First-principles data

| formula | system | theory | remark | activation energy for reaction out of the adsorbed state from the Arrhenius equation at 250 °C [eV] | log10[k(250 °C)/s⁻¹] for the adsorbed precursor state reacting |
|---|---|---|---|---|---|
| a-SiO₂ with a surface OH coverage of 4.1 per nm² | reaction O-H* + AlCl3 → O-AlCl2* + HCl, 1.45 nm² periodic slab, gas held at 10 Pa | transition-state theory on ωB97M-V//r2SCAN+rVV10 | r2SCAN+rVV10 missed its lab check on sticking probabilities; one patch of a glass that a learned potential made; the adsorbed and transition states count from slightly different forms of the surface; the slab has a lower form | 0.65 | 5.5 |